Compound & Case & Method & Remark & ΔE_ads relative to the clean surface (positive = weaker adsorption) [eV] \\
\hline
CH3CH(CH3)OH/Ru(0001) (methylcyclopentadienyl precoverage 1.9 nm⁻²) & surface cell area 1.59 nm² & rev-vdW-DF2 & this method missed its lab check on clean surfaces; the clean surface's cell may differ in width & 0.11 \\
single I atom on the Rh(111) surface bearing 2.5 MeC(NMe)2 per nm² & 1.57 nm² cell, Me-amd: N,N'-dimethylacetamidinate & r2SCAN+rVV10//rev-vdW-DF2 & the same calculation in rev-vdW-DF2 missed its lab check on clean surfaces; the slab's lower magnetic state isn't used; the clean surface's cell may differ in width & -0.04 \\